Simulation summary

crystal  functional  remark  result
NO adsorbed on Mo(111)  rev-vdW-DF2  this method missed its lab check  adsorption energy (negative if bound) -3.55 eV; formation energy (against NH3(g), H2O(g) and H2(g)) 0.67 eV
Al3Sc(111) slab with Al/Sc termination carrying adsorbed Al(CH3CH(CH2)CH3)Br2  RPBE//rev-vdW-DF2  the same calculation in rev-vdW-DF2 missed its lab check  adsorption energy (negative if bound) -0.75 eV; formation energy (against Al(s), HBr(g), CH4(g) and H2(g)) 0.29 eV